Simulation summary

Crystal & Symmetry & System & Theory & Hole effective mass m$_h$* harmonically averaged over directions [m_0] \\
\hline
CO2-III & Cmce & at 4 GPa & rVV10 & 2.160 \\